Calculated properties

| compound | case | method | remark | result |
|---|---|---|---|---|
| hydroxylated rutile SnO2(110), with 4.7 terminal OH and 4.7 bridging OH per nm² | ordered monolayer of the silanetriol C8H20O3Si (O-H* + R-Si(OH)3 → O-Si(OH)2R* + H2O, R = octyl) | rev-vdW-DF2 | not checked against measurements; sensitive to the slab's thickness; the silanes aren't cross-linked; a small difference, which magnifies errors | reaction energy per added molecule (on going from 3.11 to 4.66 per nm², negative if favourable) -0.4 eV |
| bare m-ZrO2(001) surface | ordered monolayer of the carboxylic acid C5H10O2 (R-COOH → RCOO* + H*, R = butyl, H* on a surface anion) | r2SCAN+rVV10 on rev-vdW-DF2 geometries | not checked against measurements; the surface may rebuild to a lower form; a small difference, which magnifies errors; at one density or more, includes a rearrangement of the surface | reaction energy per added molecule (on going from 2.48 to 3.73 per nm², negative if favourable) -2.3 eV |